## tetragonal W2Ge (P4/nmm, #129)
r2SCAN meta-GGA results
calculated density: 15.83 g/cm3
formation energy ΔE_cp relative to the most competing phases: 83 meV atom⁻¹
atomisation energy per atom: 6.52 eV atom⁻¹
Fermi-level density of states: 0.25 per eV per atom

## triclinic RbCd2MnO4(OH)4 (P-1, #2)
r2SCAN meta-GGA results
bulk modulus B_0: 28 GPa